Computed values

reaction of Al(CH₃CH(CH₂)CH₃)2* with CuI* to form Al(CH₃CH(CH₂)CH₃)2I* and Cu* on aluminum-terminated θ-CuAl₂(001) by rev-vdW-DF2 (remark: the barrier may be too low, as DFT didn't follow the whole path) => stretched Cu-I bond length in the TS geometry (bond breaking) 4.03 Å, r(Al···I) of the newly forming bond in the transition structure 3.56 Å, TS imaginary mode frequency with a frozen slab (absolute value) 21 1/cm, net charge on the adsorbate at the saddle point (Bader partitioning) -1.41 e, E_ZPE(TS) − E_ZPE(IS) 0.01 eV